Computed values

Within GFN1-xTB (tight binding), GeSi2N4 [P21/m, no. 11] (+2.4% strain along [001], no Poisson relaxation) is found to have a calculated E_g (direct) of 3.455 eV.

Al3Bi3N8 [P-6, no. 174] (15 GPa) was studied in PET-OMAD-S (machine-learned potential), where its volume per atom equals 13.0 A^3/atom.

Within DFT-LDA, Bi4SeS [P3m1] is found to have a volume per atom of 28.7 A^3/atom.

Within optB88-vdW, Fe4CoPt2Ni [Cm, no. 8] ((001) plane strained biaxially by -2.25%) is found to have a calculated VBM–CBM gap of 0.00 eV.